Calculated properties

When Y4Cr2NbSbO14 in C2/m is calculated with r²SCAN+U, the share of the positive part of the expansion at 300 K that modes with a negative Grüneisen parameter cancel, by r2SCAN+U is 0.00 %.
We ran DFT-HSE06 on O12Sc6W in R-3 and found that its theoretical least direct gap is 4.49 eV and its theoretical band gap with spin-orbit coupling is 4.39 eV.
We ran Boltzmann equation in the hybrid HSE06 on NaCuO2 (sodium cuprate(III)) in C2/m (temperature: 300) and found that its mean lattice thermal conductivity at 300 K by the Boltzmann equation in HSE06 is 17.07 W/(m K), its lattice thermal conductivity in HSE06 at 300 K in the worst direction is 4.09 W/(m K), its ratio of the lattice thermal conductivity in HSE06 at 300 K in the best direction to that in the worst is 9.6, its mean width of the phonons, as a share of their frequency, in HSE06 at 300 K is 2.1 % and its share of the lattice thermal conductivity that is tunnelling between modes at 300 K by the Boltzmann equation in HSE06 is 1.58 %.
We ran DFT-HSE06 on ordered BeGe0.5Si0.5As2 in I-4 and found that its theoretical least direct gap is 1.71 eV, its theoretical band gap with spin-orbit coupling is 1.14 eV, its density is 4.51 g/cm³ and its energy above competing phases is 1 meV/atom.
We ran DFT-r2SCAN on Mo4ReSi3(112) in I4/mcm and found that its surface energy is 2.52 J/m².
We ran DD-r²SCANH with spin-orbit coupling on ordered AlSb0.75As0.25 in P-43m and found that its excess of the least direct gap over the band gap by DD-r2SCANH is 0.15 eV.
We ran DFT-PBEsol on Ge3In3Li2 in P-3m1 and found that its net moment is 0.00 μB per atom.
We ran DFT-r2SCAN on the (100) surface of AgAuInGaTe3Se in P1 (remark: perhaps lowered by a distortion) and found that its surface energy is 0.32 J/m².
We ran DFT-r2SCAN on theta-tantalum nitride in P-6m2 and found that its shear modulus is 258 GPa and its Young's modulus is 625 GPa. As measured, TaN (hexagonal) has a Young's modulus of 590 GPa.
We ran an optimally tuned hybrid with spin-orbit coupling on Hg3O6V2 in P2_1/c and found that its theoretical band gap is 2.33 eV.
When the (001) surface of Pb4Zr3TiO12 in Cm is calculated with DFT-r2SCAN (remark: may be polar), the surface energy is 1.02 J/m².
We ran DFT-HSE06 on AgAl6Cu5P20Se4Si11 in P1 and found that its volume is 19.3 Å³ per atom.
We ran DFT-r2SCAN on CuPd2Sn4 in R-3m and found that its energy of formation is -0.26 eV per atom.
We ran PBEsol, with HSE06's band energies on AgScSe2 in P-3m1 (carriers: holes) and found that its acoustic phonons' share of the holes' resistance, to the nearest 5% is 0.00 % and its holes' density-of-states mass on HSE06's bands is 0.33 mₑ.
We ran DFT-HSE06 on LiBe2InTe4 in I-42m and found that its theoretical band gap is 2.07 eV.
We ran DFT-r2SCAN on Cu2Nd14P6S7 in R-3m (remark: 4f levels left out) and found that its theoretical band gap is 0.00 eV.
We ran DFT-HSE06 on BiCs8O12Pb6Tl in P1 and found that its energy of formation is -1.17 eV per atom.
We ran DFT-HSE06 on rock-salt scandium nitride in Fm-3m and found that its theoretical band gap is 0.91 eV. Measurements on it find a band gap of 0.9 eV.
We ran DFT-PBEsol on InLa4S3 in Pm-3m and found that its energy of formation is -1.69 eV per atom.
When Be4C5Ti3 in R-3m is calculated with DFT-r2SCAN, the phonon-limited resistivity at 300 K along the best direction in r2SCAN is 13.21 μΩ cm, the ratio of the highest to the lowest resistivity by direction in r2SCAN is 1.55, the phonon-limited resistivity at 77 K by Ziman's formula in r2SCAN is 0.53 μΩ cm, the rise of the phonon-limited resistivity with temperature at 300 K is 0.550 % per K, the Drude lifetime of the electrons at 300 K in r2SCAN is 26.0 fs and the plasma energy in r2SCAN is 3.54 eV.
When SrCu2Ga8 in I4/mmm is calculated with DFT-r2SCAN, the density is 6.47 g/cm³, the energy above competing phases is 19 meV/atom, the cohesive energy is 3.19 eV/atom and the states at Fermi level is 0.29 per eV per atom.
When O8Ra6Th in Fm-3m is calculated with DFT-r2SCAN, the density is 7.91 g/cm³, the energy above competing phases is 25 meV/atom and the cohesive energy is 5.34 eV/atom.
We ran DFT-r2SCAN on Ga8MoNb in Pm-3m and found that its density is 5.95 g/cm³, its energy above competing phases is 138 meV/atom, its cohesive energy is 3.57 eV/atom and its states at Fermi level is 0.29 per eV per atom.
We ran r²SCAN+U on Ca5VO6 in C2/m and found that its shear modulus is 85 GPa and its Young's modulus is 208 GPa.
We ran DFT-HSE06 on CsI6Ta in C2/c and found that its theoretical band gap is 1.65 eV.
We ran r²SCAN+U on Mg6O8VZn in P4/mmm and found that its largest atomic moment is 2.21 μB, its magnetisation is 0.00 T and its lead of parallel spins over the best other order is -60 meV per magnetic atom.
We ran r²SCAN+rVV10 on orthorhombic magnesium silicon nitride(110) (remark: may be polar) and found that its surface energy is 2.61 J/m².
When HgCd2BeTe4 in Pmn21 is calculated with r²SCAN+rVV10, the volume is 31.0 Å³ per atom.
We ran r²SCAN+rVV10 on Pd3PtTe6Tl2 in P-3m1 and found that its net moment is 0.00 μB per atom.
When InS in Pnma is calculated with r²SCAN+rVV10, the density is 4.70 g/cm³, the energy above competing phases is 15 meV/atom and the cohesive energy is 3.54 eV/atom. As measured, InS (Pnnm) has a density of 5.18 g/cm³.
We ran DFT-r2SCAN on B6Co20Ga3 in Fm-3m and found that its bulk modulus is 205 GPa.
When Pa2Te in P4/nmm is calculated with r²SCAN+D4, the bulk modulus is 90 GPa.